Simulation summary

At the r2SCAN+rVV10 level, the Na-Nb-In compound NaNb8In (space group Pmma) shows a theoretical Eg of 0.00 eV.

According to HSE06, CuAu-ordered GaAlN2 (space group P-4m2) has a theoretical Eg of 4.18 eV.

At the HSE06+D3 level, CsNaLiCuTe2 (space group P-4m2) shows a theoretical Eg of 1.74 eV.

At the HSE06 level, CsZnScS3 (space group Cmcm) shows a theoretical Eg of 3.18 eV.

According to HSE06, Ba2SrTeO6 (space group R-3) has a theoretical Eg of 5.28 eV.

At the HSE06 level, sodium cadmium tantalum nitride (NaCd2Ta2N5) (space group Cmc21) shows a theoretical Eg of 2.86 eV.

At the G0W0 with spin-orbit coupling level, anorpiment (arsenic trisulfide) (space group P-1) shows a theoretical Eg of 2.98 eV. Measurements on As2S3 (amorphous) find an optical gap of 2.41 eV (295 K, Tauc plot).

At the r2SCAN level, the Li-Ni-Sn compound LiNi5Sn3 (space group P3m1) shows a theoretical Eg of 0.00 eV.